First-principles data

AgAuCdO4 (P-1) was studied in MACE-MPA-0 (machine-learned potential), where its enthalpy of formation equals -0.51 eV atom⁻¹.
Within TM, Hg5Se2Te3 (I-4m2, no. 119) (remark: doubtful: it includes the strain energy of another functional's geometry) is found to have an enthalpy of formation of -0.08 eV atom⁻¹.
Within r2SCAN meta-GGA, Y3Au2Ge4 (C2/m, no. 12) is found to have an enthalpy of formation of -0.84 eV atom⁻¹.
YRu4P2 (P42/mnm, no. 136) was studied in DFT-LDA (remark: doubtful: it includes the strain energy of another functional's geometry), where its enthalpy of formation equals -0.75 eV atom⁻¹.
BaMg2PtAu (I4mm) was studied in HSE06 hybrid DFT (remark: doubtful: it includes the strain energy of another functional's geometry), where its enthalpy of formation equals -0.71 eV atom⁻¹.
Rb2InBiBrCl5 (P1, no. 1) was studied in r2SCAN meta-GGA, where its enthalpy of formation equals -1.55 eV atom⁻¹.
Ga6P5Sb (Cm, no. 8) was studied in r2SCAN meta-GGA, where its enthalpy of formation equals -0.30 eV atom⁻¹.
Ba4Ag3Al (Pmm2) was studied in PET-OMat-S (machine-learned potential), where its enthalpy of formation equals -0.23 eV atom⁻¹.